{"formula": "Au2NiGa", "sg": "P4/mmm", "case": "on the lattice of Ir2NiGa", "xc": "PET-OMat-S (machine-learned potential)", "remark": "without LO-TO splitting", "ω_max(Γ) [cm-1]": 252}
{"formula": "triclinic ZnYScSSe3", "sg": "P1", "case": "in the ZnScInSSe3 lattice", "xc": "DFT-PBEsol", "remark": "without LO-TO splitting", "ω_max(Γ) [cm-1]": 345}
{"formula": "tetragonal Cd4S3Se", "sg": "I4/mmm", "case": "under uniaxial strain of +2% in the [100] direction", "xc": "DFT (r2SCAN)", "remark": "without LO-TO splitting", "ω_max(Γ) [cm-1]": 255}
{"formula": "rhombohedral InAl3Sb2As2", "sg": "R3m", "case": "in the InGa3Sb2As2 lattice", "xc": "DFT-PBEsol", "remark": "without LO-TO splitting", "ω_max(Γ) [cm-1]": 365}
{"formula": "orthorhombic SiSSe", "sg": "Ima2", "case": "under 4 GPa", "xc": "rVV10", "remark": "without LO-TO splitting", "ω_max(Γ) [cm-1]": 564}
{"formula": "tetragonal GeS2", "sg": "I-42d", "case": "ε_biax = +3% in the (001) plane", "xc": "DFT (r2SCAN)", "remark": "without LO-TO splitting", "ω_max(Γ) [cm-1]": 404}
{"formula": "trigonal CaIn2Si2", "sg": "P-3m1", "xc": "DFT-PBEsol", "remark": "without LO-TO splitting", "ω_max(Γ) [cm-1]": 282}
{"formula": "hexagonal CsNbS2", "sg": "P-6m2", "xc": "DFT-PBEsol", "remark": "without LO-TO splitting", "ω_max(Γ) [cm-1]": 399}
{"formula": "monoclinic AuMgBi", "sg": "C2/m", "case": "in the AgMgBi lattice", "xc": "PET-OMat-S (machine-learned potential)", "remark": "without LO-TO splitting", "ω_max(Γ) [cm-1]": 239}
{"formula": "tetragonal KCuO", "sg": "I4/mmm", "case": "ε_biax = -1.5% in the (001) plane", "xc": "SevenNet-l3i5 (machine-learned potential)", "remark": "without LO-TO splitting", "ω_max(Γ) [cm-1]": 589}
{"formula": "hexagonal SnWS2Te2", "sg": "P-6m2", "xc": "rVV10", "remark": "without LO-TO splitting", "ω_max(Γ) [cm-1]": 320}
{"formula": "hexagonal RuZn2Ga", "sg": "P6_3/mmc", "xc": "PET-OMat-S (machine-learned potential)", "remark": "without LO-TO splitting", "ω_max(Γ) [cm-1]": 255}